Simulation summary

r2SCAN predicts that calcium at the sigma-3 (110) CSL twist boundary of body-centred cubic Mo (A = 0.84 nm² per solute) (remark: only its sign was checked against measurements) has a Rice-Wang change in the work of separation per solute atom (negative if embrittling) (solute at its most stable site on either fracture surface) of -3.83 eV and a change in the work of separation per area (solute at its most stable site on either fracture surface) of -0.73 J/m².

PBEsol gives interfacial Ga in the coincidence cell of Cu(111) on Ta-terminated trigonal Ta₂N(0001) (one solute atom per 0.72 nm², with Ta₂N strained -1.2% and -1.2% to fit a 13:9 surface-cell match at 13.9° rotation) (remark: the same calculation in r2SCAN missed its lab check; an idealized interface, with no sites tried inside the Ta2N; the conductor would break within itself first) a Rice-Wang change in the work of separation per solute atom (negative if embrittling) (solute on the Ta2N fracture surface) of -0.06 eV.

RPBE predicts that Ru at the bcc W Σ5 (310)[001] symmetric tilt GB (A = 0.79 nm² per solute) (remark: only its sign in r2SCAN was checked against measurements) has a Rice-Wang change in the work of separation per solute atom (negative if embrittling) (solute at its most stable site on either fracture surface) of -0.71 eV.

PBEsol gives substitutional Ti_Ni at the coincidence boundary between NiAl (110) and bcc Ta (110) (interfacial solute density of one atom per 0.70 nm², 2:3 surface cells in coincidence at 0°, tantalum layer strained by 0.1% and 0.1%) (remark: the same calculation in r2SCAN missed its lab check; an idealized interface, with no sites tried inside the Ta; the conductor would break within itself first) a Rice-Wang change in the work of separation per solute atom (negative if embrittling) (solute on the NiAl fracture surface) of 0.18 eV.

RPBE predicts that P at the Σ13 (320)[001] symmetric tilt grain boundary in fcc Cu (one solute atom per 0.69 nm²) (remark: only its sign in r2SCAN was checked against measurements) has a Rice-Wang change in the work of separation per solute atom (negative if embrittling) (solute left where the cleavage finds it) of -0.40 eV.

r2SCAN predicts that interstitial O at the metastable form of the coincidence interface of Si-terminated NiSi2(111) with N-terminated TiN(111) (one solute atom per 0.88 nm², with TiN strained -2.8% and -2.8% to fit a 7:12 surface-cell match at 10.9° rotation) (remark: this method missed its lab check; an idealized interface, with no sites tried inside the TiN; the clean interface may be only metastable; the fracture surfaces are metastable; a lower, rearranged form on a fracture surface isn't counted; the conductor would break within itself first) has a Rice-Wang change in the work of separation per solute atom (negative if embrittling) (solute on the NiSi2 fracture surface) of -1.30 eV and a change in the work of separation per area (solute on the NiSi2 fracture surface) of -0.24 J/m².

RPBE predicts that Nb at the Σ3 (112)[1-10] symmetric tilt grain boundary in fcc Rh (one solute atom per 0.71 nm²) (remark: only its sign in r2SCAN was checked against measurements) has a Rice-Wang change in the work of separation per solute atom (negative if embrittling) (solute at its most stable site on either fracture surface) of -0.33 eV.

PBEsol predicts that Mo segregated to the coincidence interface between Cu(111) and N-terminated wurtzite AlN(000-1) (one solute atom per 0.72 nm², with AlN strained -2.2% and -2.2% to fit a 13:9 surface-cell match at 13.9° rotation) (remark: the same calculation in r2SCAN missed its lab check; an idealized interface, with no sites tried inside the AlN; the cell's two interfaces act on each other across the thin layer; the fracture surfaces are metastable; the conductor would break within itself first; includes a transfer of charge that parted faces wouldn't have) has a Rice-Wang change in the work of separation per solute atom (negative if embrittling) (solute on the AlN fracture surface) of -4.12 eV.

r2SCAN gives Fe solute atom at a CSL interface of Cu(111) and Ru(0001) (interfacial solute density of one atom per 0.72 nm², 13:12 surface cells in coincidence at 16.1°, ruthenium layer strained by -2.7% and -2.7%) (remark: this method missed its lab check; an idealized interface, with no sites tried inside the Ru; the conductor would break within itself first) a Rice-Wang change in the work of separation per solute atom (negative if embrittling) (solute on the Ru fracture surface) of 0.48 eV and a change in the work of separation per area (solute on the Ru fracture surface) of 0.11 J/m².

r2SCAN predicts that Zn at the Ir(111)/TaN(0001) coincidence interface with Ta-terminated WC-type TaN (one solute atom per 1.02 nm², with TaN strained 2.7% and 2.7% to fit a 16:13 surface-cell match at 13.9° rotation) (remark: this method missed its lab check; an idealized interface, with no sites tried inside the TaN; the host has moments that may be an artifact; the conductor would break within itself first) has a Rice-Wang change in the work of separation per solute atom (negative if embrittling) (solute on the Ir fracture surface) of -0.55 eV and a change in the work of separation per area (solute on the Ir fracture surface) of -0.09 J/m².

RPBE gives Cu replacing Si at the CoSi₂(111)/w-AlN(000-1) coincidence interface (Si-terminated CoSi₂, N-terminated AlN) (one solute atom per 1.10 nm², with AlN strained 0.7% and 0.7% to fit a 9:13 surface-cell match at 13.9° rotation) (remark: the same calculation in r2SCAN missed its lab check; an idealized interface, with no sites tried inside the AlN; the conductor would break within itself first) a Rice-Wang change in the work of separation per solute atom (negative if embrittling) (solute on the CoSi2 fracture surface) of 0.92 eV.

PBEsol gives Al-site Ru at the Σ11 (113) symmetric grain boundary ([1-10] tilt axis) of L12-type Al₃Sc (A = 1.11 nm² per solute) (remark: not checked against measurements) a Rice-Wang change in the work of separation per solute atom (negative if embrittling) (solute at its most stable site on either fracture surface) of 0.02 eV.